Computed values

VTe₂ (vanadium ditelluride) (space group C2/m, no. 12), compare: structure by BEEF-vdW against the same structure relaxed again (remark: relaxed again to a c axis 7% longer than its try's) -> E − E_ref in BEEF-vdW (ref: lower-energy structure in the trial report) -1 meV/atom
cubic zirconium mononitride, compare: structure by BEEF-vdW against the same structure relaxed again -> E − E_ref in BEEF-vdW (ref: lower-energy structure in the trial report) 8 meV/atom